formula	system	theory	remark	result
gas-phase dissociative ionization e⁻ + 1-C4H8 → CH2CHCH2CH2⁺ (rearranged) + H + 2 e⁻	parent molecule: 1-butene	B2GP-PLYP-D3(BJ)//ωB97X-D3(BJ)	this method's mean absolute error is over its lab check's limit	thermochemical threshold energy at 0 K 10.78 eV
H_Co in CoSi2(111) (Si-terminated, site depth 3.8 Å)	H sits at the side of the vacancy, whose formation is included	BEEF-vdW on rescaled rev-vdW-DF2 geometries	the same calculation in rev-vdW-DF2 missed its lab check on pure metals; the thin clean slab is slightly more stable with its upper planes slid	substitution energy (H taken from gaseous ½ H2, Co returned to ferromagnetic solid Co) 2.72 eV
beta-silicon nitride	La(Si) center, q = -1, La relaxed into a vacancy–La_i-like complex, phonon–electron scattering omitted, n_def = 1 × 10^20 cm^-3, directional avg.	r²SCAN + T-matrix and Boltzmann transport	this method missed its lab check on dopants that give free carriers; the defect's scattering is probably a little low; this method makes the pure crystal's conductivity far too high	lattice thermal conductivity at 300 K (free paths limited by boundaries to 20 nm) 14.9 W/(m K); lattice thermal conductivity at 300 K (free paths limited by boundaries to 100 nm) 25.2 W/(m K); lattice thermal conductivity at 300 K (free paths limited by boundaries to 1000 nm) 36.6 W/(m K)
fcc Cu(111) with one substitutional Si atom per cell in its top layer	89 Å² surface supercell	r²SCAN + Boltzmann transport	this method missed its lab check	diffuseness 1 - p of electron scattering (share of drift momentum lost, 0 if specular) 0.452; added resistivity times thickness per surface of a thick film 5.27 μΩ cm nm; diffuse-scattering cross-section per defect 22.4 Å²; rise in resistivity times thickness over the clean surface's, scaled to one defect per nm² 2.61 μΩ cm nm